Computed values

| Formula | Space group | Functional | avg. Bader charge (Sr) [e] | avg. Bader charge (Al) [e] | avg. Bader charge (V) [e] | avg. Bader charge (O) [e] |
|---|---|---|---|---|---|---|
| Sr$_3$AlV$_2$O$_9$ (strontium aluminum vanadium oxide) | P-3m1 | r²SCAN+U | 1.62 | 2.60 | 2.29 | -1.34 |